According to r2SCAN+rVV10, Rb₆O₅ (R3̄) has a calculated bandgap of 1.8 eV.
According to optB86b-vdW, IrKAs (P4/nmm) has a calculated bandgap of 0.0 eV.